Computed values

r2SCAN+rVV10 run on C10H10Cl2N6O2Zn (P21/m) finished: electrons per atom (filled shells, N 2p) = 3.7, band centre from the valence band top (filled shells, N 2p) = -4.55 eV, electrons per atom (filled shells, H 1s) = 0.6, band centre from the valence band top (filled shells, H 1s) = -6.36 eV, electrons per atom (filled shells, Cl 3p) = 5.7, band centre from the valence band top (filled shells, Cl 3p) = -0.74 eV
DFT-r2SCAN run on AgO (I41/a) finished: electron density of states mass = 4.8 m_e, effective density of conduction states at 300 K = 2.7e+20 per cm³, distance to the next conduction band = 0.32 eV, hole mass = 1.3 m_e, hole density of states mass = 3.0 m_e, effective density of valence states at 300 K = 1.3e+20 per cm³